Simulation summary

lithium phosphide (Li3P) (No. 191)
functional: GLLB-SC
computed smallest direct gap: 2.929 eV